{"formula": "amorphous 29.2Al2O3·24.6La2O3·46.2HfO2", "xc": "r²SCAN+rVV10", "remark": "a learned potential made the glass", "mass density ρm [g cm⁻³]": 6.294, "elastic modulus (E) [GPa]": 111.847, "avg. CN of cations": 5.843, "mean bond distance [Å]": 2.177, "formation energy per atom [eV per atom]": -3.574}